Computed values

Q: What does PET-OMat-S (machine-learned potential) give for 2H-SiC (wurtzite starting geometry)?
A: The energy relative to the R3m structure is 4.90 meV/atom.